Compound, Space group, Case, Theory, Remark, Result
InSeO₃F, P2₁/m, -, SevenNet-0 (machine-learned potential), -, ΔE_f -1.43 eV atom⁻¹
LaPt₃Sn, P4mm, "neutral point defect V_Pt (10-fold site), 30-atom supercell, referenced to the pure elements", r2SCAN, -, formation enthalpy 1.56 eV
hexagonal dilithium peroxide, -, "point defect Sc_Li (site 1 of 2), 1 in every 16 substituted", SCAN, doubtful: it includes the strain energy of another functional's geometry, ΔE_sub -3.97 eV
Sn₆Ge₃Si, Cm, "neutral point defect V_Sn (site 2 of 6), 30-atom supercell, referenced to the pure elements", SevenNet-0 (machine-learned potential), -, formation enthalpy 0.47 eV
Ti₂TaGe, P4/mmm, "point defect Pb_Ge, 1 in every 8 substituted", optB88-vdW, doubtful: it includes the strain energy of another functional's geometry, ΔE_sub 1.92 eV
Mn₄Ir₂Co₄NiPdGa₄, I4̄2m, -, MACE-MPA-0 (machine-learned potential), -, mean atomic volume 13.0 Å3/atom
Tl₂VClF₅, I4mm, -, SCAN+rVV10, doubtful: it includes the strain energy of another functional's geometry, Tl₂VF₆–Tl₂VCl₆ mixing energy (Fm3̄m endmembers as reference) -1.832 meV per atom
Ba8Bi5Se, I-4, "neutral Bi vacancy (site 1 of 2), 28-atom cell", r2SCAN+SOC, -, DOS within ~0.4 eV of E_F 0.127 states/eV per atom